Formula	Symmetry	Theory	Shear elastic modulus [GPa]	Young's modulus (Y) [GPa]
Si2O3F2	P6mm	r2SCAN meta-GGA	20	51